DFT results

- LiSr2RuO6 [Fm-3m], neutral Li vacancy, 40-atom cell, from the pure elements: SevenNet-l3i5 (machine-learned potential) formation energy E$_{f}$ 4.54 eV
- ZrCu$_{2}$Zn [Fm$\bar{3}$m, no. 225], (110) surface plane, film thickness 4.3 Å: r2SCAN+D3(BJ) WF 4.18 eV
- SrZn2GaPb [Fmm2]: GGA-PBEsol volume per atom 22.6 Å³/atom
- Ta$_{2}$W$_{2}$SSe$_{7}$ [Pm, no. 6], neutral $\mathrm{V_{Se}}$ center (site 7 of 7), 24 atoms per supercell: r2SCAN+rVV10 mean radial displacement of the defect's first coordination shell (positive outward) 0.177 Å, maximum displacement of a host atom from its unrelaxed position 0.428 Å
- CaNi$_{4}$Al$_{8}$ [C2/m, no. 12], neutral $\mathrm{Ca_{Ni}}$ center, 26 atoms per supercell: GGA-PBEsol density of states within about 0.4 eV of the Fermi energy 0.342 states/eV per atom
- V2MoSe6 [C2/m], sheet, 2 layers: HSE06+D3(BJ) theoretical bandgap energy 0.00 eV
- KSr$_{2}$RuO$_{5}$ [Immm, no. 71], (100) surface plane, film thickness 7.7 Å: GGA-PBEsol (remark: not the ground state) net spin moment 0.33 μB/atom
- PbCuF$_{4}$ [C2/m, no. 12]: HSE electron band mass 1.71 m_e